Calculated properties

r²SCAN+D4 run on ZnMgO2 [Pmc2_1] (remark: doubtful: it includes the strain energy of another functional's geometry) finished: energy relative to the Pmn21 order = -11.06 meV/atom
DFT (PBE) run on rutile SnO2 [P42/mnm], -1.5% uniaxial strain along [100] finished: energy relative to the unstrained cell = 0.749 meV/atom, uniaxial stress, positive in tension = -1.356 GPa
PET-OMAD-S (machine-learned potential) run on Sn2Li3Ag3 [Pmm2] finished: bulk modulus = 59 GPa
MACE-MPA-0 (machine-learned potential) run on InGa3Sb4 [Cm] finished: volume = 31.3 Å³ per atom
DFT (PBEsol) run on TaWSi4 [Cmme] finished: volume = 13.8 Å³ per atom
DFT (LDA) run on Sn3Ge5Se7Te [Pm] finished: formation energy = -0.23 eV per atom
SCAN run on rock-salt VC [Fm-3m] finished: density of states within about 0.2 eV of the Fermi level = 0.534 states/eV per atom, mean Fermi velocity = 4.924 10⁵ m/s
PBE0 run on K2SeBr6 [Fm-3m], uniaxially strained by +1% along [110], zero transverse strain finished: calculated smallest direct gap = 3.436 eV